| Formula | Case | Theory | Remark | Result |
|---|---|---|---|---|
| SiBr4 + GeH4 → SiHBr3 + GeH3Br (gas-phase ligand exchange) | - | CCSD(T)//ωB97X-D3(BJ) | not checked against measurements | reaction enthalpy at 298 K 7.3 kJ/mol |
| the gas-phase oxidative addition Pt(CH2CHCH2)2 + N2H4 → Pt(CH2CHCH2)2(NH2)2 | - | r2SCAN-D4//ωB97X-D3(BJ) | the same calculation in ωB97M-V missed its lab check on transition metals' reaction enthalpies; a species has a lower, rearranged form | reaction enthalpy at 298 K -0.6 kJ/mol |
| the gas-phase ligand exchange WH2Cl4 + AlH3 → WH3Cl3 + AlH2Cl | - | PW6B95-D3(BJ)//ωB97X-D3(BJ) | not checked against measurements | reaction enthalpy at 298 K -116.5 kJ/mol |
| gas-phase reaction RhH(CO)4 + CH3CH2OH → Rh(CH3CH2O)(CO)4 + H2 | - | PBE0-D3(BJ)//ωB97X-D3(BJ) | the same calculation in ωB97M-V missed its lab check on transition metals' reaction enthalpies | reaction enthalpy at 298 K 108.4 kJ/mol |
| abstraction Ta(CH3)3Cl2(g) + GeH3(g) → Ta(CH3)3Cl(g) + GeH3Cl(g) | - | PW6B95-D3(BJ)//ωB97X-D3(BJ) | the same calculation in ωB97M-V missed its lab check on transition metals' reaction enthalpies; strong spin-orbit coupling is left out | reaction enthalpy at 298 K 15.9 kJ/mol |
| the gas-phase abstraction WOF4 + GeH3 → WOF3 + GeH3F | - | PBE0-D3(BJ)//ωB97X-D3(BJ) | the same calculation in ωB97M-V missed its lab check on transition metals' reaction enthalpies; strong spin-orbit coupling is left out | reaction enthalpy at 298 K 11.2 kJ/mol |
| the gas-phase oxidative addition Ir(MeCp) + H2S → IrH(MeCp)(SH) | - | r2SCAN-D4//ωB97X-D3(BJ) | the same calculation in ωB97M-V missed its lab check on transition metals' reaction enthalpies; strong spin-orbit coupling is left out | reaction enthalpy at 298 K -376.7 kJ/mol |
| the gas-phase ligand exchange BH(CH3)2 + AlH3 → BH2CH3 + AlH2(CH3) | - | PBE0-D3(BJ)//ωB97X-D3(BJ) | not checked against measurements | reaction enthalpy at 298 K 12.7 kJ/mol |
| Si(OCH3)4 + AlCl3 → SiCl(OCH3)3 + Al(CH3O)Cl2 (gas-phase ligand exchange) | - | CCSD(T)//ωB97X-D3(BJ) | not checked against measurements | reaction enthalpy at 298 K 27.6 kJ/mol |
| gas-phase insertion TaH3Cp2 + SiH2 → TaH2(SiH3)Cp2 | - | PBE0-D3(BJ)//ωB97X-D3(BJ) | the same calculation in ωB97M-V missed its lab check on transition metals' reaction enthalpies | reaction enthalpy at 298 K -287.1 kJ/mol |
| gas-phase reaction HfCl3F + HCl → HfCl4 + HF | - | CCSD(T)//ωB97X-D3(BJ) | the same calculation in ωB97M-V missed its lab check on transition metals' reaction enthalpies | reaction enthalpy at 298 K 20.6 kJ/mol |
| gas-phase proton-transfer ligand exchange between CoCl2 and (CH3)2NNH2 forming Co(CH3N(CH3)NH)Cl + HCl | - | ωB97M-V//ωB97X-D3(BJ) | this method missed its lab check on transition metals' reaction enthalpies | reaction enthalpy at 298 K 62.7 kJ/mol; Gibbs energy of reaction at 100 °C and 1 bar 62.8 kJ/mol; Gibbs energy of reaction at 200 °C and 1 bar 62.7 kJ/mol; Gibbs energy of reaction at 300 °C and 1 bar 62.5 kJ/mol; Gibbs energy of reaction at 400 °C and 1 bar 62.2 kJ/mol |
| gas-phase reaction In(CH3O)2Cl + CH3OH → In(CH3O)3 + HCl | - | PBE0-D3(BJ)//ωB97X-D3(BJ) | - | reaction enthalpy at 298 K 96.9 kJ/mol |
| gas-phase protolysis Ti(N(CH3)2)2Cl2 + HCl → Ti(N(CH3)2)Cl3 + HN(CH3)2 | - | PBE0-D3(BJ)//ωB97X-D3(BJ) | the same calculation in ωB97M-V missed its lab check on transition metals' reaction enthalpies | reaction enthalpy at 298 K -49.7 kJ/mol |
| the gas-phase protolysis IrClF5 + HCl → IrCl2F4 + HF | - | ωB97M-V//ωB97X-D3(BJ) | this method missed its lab check on transition metals' reaction enthalpies; strong spin-orbit coupling is left out | reaction enthalpy at 298 K -28.5 kJ/mol; Gibbs energy of reaction at 100 °C and 1 bar -30.3 kJ/mol; Gibbs energy of reaction at 200 °C and 1 bar -30.8 kJ/mol; Gibbs energy of reaction at 300 °C and 1 bar -31.4 kJ/mol; Gibbs energy of reaction at 400 °C and 1 bar -31.9 kJ/mol |
| gas-phase ligand exchange MoOCl4 + Al(N(CH3)2)3 → MoO(N(CH3)2)Cl3 + Al(N(CH3)2)2Cl | - | PBE0-D3(BJ)//ωB97X-D3(BJ) | not checked against measurements | reaction enthalpy at 298 K -125.6 kJ/mol |
| GaH2F + SiH4 → GaH3 + SiH3F (gas-phase ligand exchange) | - | CCSD(T)//ωB97X-D3(BJ) | not checked against measurements | reaction enthalpy at 298 K -24.7 kJ/mol |
| bimolecular gas-phase insertion step SiCl2 + SnCl2 → Sn(SiCl3)Cl | - | PBE0-D3(BJ)//ωB97X-D3(BJ) | - | reaction enthalpy at 298 K -120.8 kJ/mol |
| the gas-phase ligand exchange HfH2Cl2 + AlH3 → HfH3Cl + AlH2Cl | - | ωB97M-V//ωB97X-D3(BJ) | not checked against measurements | reaction enthalpy at 298 K 53.5 kJ/mol; Gibbs energy of reaction at 100 °C and 1 bar 49.9 kJ/mol; Gibbs energy of reaction at 200 °C and 1 bar 48.7 kJ/mol; Gibbs energy of reaction at 300 °C and 1 bar 47.4 kJ/mol; Gibbs energy of reaction at 400 °C and 1 bar 46.1 kJ/mol |
| TiI4 + In(CH3)3 → Ti(CH3)I3 + In(CH3)2I (gas-phase ligand exchange) | - | CCSD(T)//ωB97X-D3(BJ) | not checked against measurements | reaction enthalpy at 298 K -19.3 kJ/mol |
| SnCl4 + SiH(CH3)3 → SnHCl3 + SiCl(CH3)3 (gas-phase ligand exchange) | - | PW6B95-D3(BJ)//ωB97X-D3(BJ) | not checked against measurements | reaction enthalpy at 298 K -44.1 kJ/mol |
| gas-phase reaction Ta(CH3)3Cl2 + CH3OH → Ta(CH3O)(CH3)3Cl + HCl | - | PW6B95-D3(BJ)//ωB97X-D3(BJ) | the same calculation in ωB97M-V missed its lab check on transition metals' reaction enthalpies | reaction enthalpy at 298 K -14.0 kJ/mol |
| gas-phase ligand exchange Hf(N(CH3)2)3Cp + Zn(C2H5)2 → Hf(N(CH3)2)2(C2H5)Cp + Zn(N(CH3)2)(C2H5) | - | PW6B95-D3(BJ)//ωB97X-D3(BJ) | not checked against measurements | reaction enthalpy at 298 K 65.3 kJ/mol |
| the gas-phase abstraction Mo((CH3)3CN)2Cl2 + H → Mo(CH3C(CH2)(CH3)N)((CH3)3CN)Cl2 + H2 | - | PBE0-D3(BJ)//ωB97X-D3(BJ) | the same calculation in ωB97M-V missed its lab check on transition metals' reaction enthalpies; a species has a lower, rearranged form | reaction enthalpy at 298 K -1.1 kJ/mol |
| HfH3(CH3O) + AlH3 → HfH4 + AlH2(CH3O) (gas-phase ligand exchange) | - | PW6B95-D3(BJ)//ωB97X-D3(BJ) | not checked against measurements | reaction enthalpy at 298 K 88.0 kJ/mol |
| WO(CH3)2F2 + Al(CH3)3 → WO(CH3)3F + Al(CH3)2F (gas-phase ligand exchange) | - | r2SCAN-D4//ωB97X-D3(BJ) | not checked against measurements | reaction enthalpy at 298 K -47.1 kJ/mol |
| gas-phase reaction WO2(OH)Cl + H2O → WO2(OH)2 + HCl | - | CCSD(T)//ωB97X-D3(BJ) | the same calculation in ωB97M-V missed its lab check on transition metals' reaction enthalpies | reaction enthalpy at 298 K 19.7 kJ/mol |
| gas-phase protolysis Pt(MeCp)(CH3)I2 + HI → Pt(MeCp)I3 + CH4 | - | r2SCAN-D4//ωB97X-D3(BJ) | the same calculation in ωB97M-V missed its lab check on transition metals' reaction enthalpies | reaction enthalpy at 298 K -81.8 kJ/mol |
| gas-phase abstraction Si(CH3)3(N(CH3)2) + Br → Si(CH2)(CH3)2(N(CH3)2) + HBr | - | PW6B95-D3(BJ)//ωB97X-D3(BJ) | - | reaction enthalpy at 298 K 58.4 kJ/mol |
| gas-phase proton-transfer ligand exchange between ZnCl2 and (CH3)3CNH2 forming Zn((CH3)3CNH)Cl + HCl | - | ωB97M-V//ωB97X-D3(BJ) | - | reaction enthalpy at 298 K 101.6 kJ/mol; Gibbs energy of reaction at 100 °C and 1 bar 100.0 kJ/mol; Gibbs energy of reaction at 200 °C and 1 bar 100.0 kJ/mol; Gibbs energy of reaction at 300 °C and 1 bar 99.9 kJ/mol; Gibbs energy of reaction at 400 °C and 1 bar 99.8 kJ/mol |
| gas-phase silylation Cu(acac)2 + SiH2Cl2 = Cu(SiHCl2)(acac) + Hacac | Hacac: acetylacetone (enol), acac: acetylacetonate | ωB97M-V//ωB97X-D3(BJ) | not checked against measurements | reaction enthalpy at 298 K 112.6 kJ/mol; Gibbs energy of reaction at 100 °C and 1 bar 97.4 kJ/mol; Gibbs energy of reaction at 200 °C and 1 bar 93.7 kJ/mol; Gibbs energy of reaction at 300 °C and 1 bar 90.1 kJ/mol; Gibbs energy of reaction at 400 °C and 1 bar 86.6 kJ/mol |
| vapor-phase abstraction reaction of Si(CH3)4 with bromine atoms producing Si(CH2)(CH3)3 and HBr | - | PBE0-D3(BJ)//ωB97X-D3(BJ) | - | reaction enthalpy at 298 K 54.1 kJ/mol |